bare β-Si₃N₄ (0001) surface, surface N atom (bonded to 2 Si, and to W of the adsorbate; 0.2 Å below the adsorbate-free surface's top heavy atom) beside the adsorbed product of the step WF5* → WF4* + F* (earlier: WF6 dissociates at its bond to F), θ = 0.67 nm⁻² by r2SCAN on r2SCAN+rVV10 geometries (remark: the surface is metastable, as it has a lower form; the product may have lower forms; less sure, as electrons probably drifted into a level that the hole pulls down) => q_Bader(N) with the core hole (hole charge included) -1.45 e
hydroxylated m-HfO₂(1̄11) with terminal and bridging OH coverages of 2.3 and 2.3 nm⁻², N atom (in C6H19N3OTa; bonded to 2 C and Ta; accepting an H bond from O; one of 2 alike) of the adsorbed product of the step O-Ta(NMe2)4* + H2O → O-Ta(NMe2)3(OH)* + HNMe2 (earlier: Ta(NMe2)5 binds at O-H and loses NMe2 as HNMe2), θ = 0.76 nm⁻² by r2SCAN on r2SCAN+rVV10 geometries (remark: the product may have lower forms) => ground-state Bader charge of N -1.26 e, q_Bader(N) with the core hole (hole charge included) -1.19 e, Bader electrons gained by the adsorbate upon core-hole creation (overestimates the charge transfer) 0.24, spread of the N 1s initial-state shifts across like atoms (highest minus lowest) 0.23 eV
bare, unpassivated (101̄0) AlN, surface N atom (bonded to 3 Al, and to C of the adsorbate; 0.1 Å above the adsorbate-free surface's top heavy atom) beside intact adsorbed W(CO)6, θ = 1.08 nm⁻² by r2SCAN on r2SCAN+rVV10 geometries (remark: at best metastable, as a reacted form is lower; a bond of the surface opens) => ground-state Bader charge of N -1.94 e, q_Bader(N) with the core hole (hole charge included) -1.56 e
wurtzite GaN (space group P63mc), Re on Ga's site, charge 0, atom: N with 3 Ga at 1.94 to 1.95 Å and 1 Re at 2.00 Å, 2.0 Å from the defect by r²SCAN => ground-state Bader charge of N -1.52 e, N Bader charge variation ΔQ with respect to the perfect lattice 0.09 e
h-BN (space group P6₃/mmc, no. 194), (Mg_B + Hᵢ) complex, at the measured lattice, charge 0, atom: N with 2 B at 1.39 to 1.40 Å and 1 Mg at 1.91 Å, 1.6 Å from the defect by r²SCAN => ground-state Bader charge of N -2.20 e, N Bader charge variation ΔQ with respect to the perfect lattice 0.02 e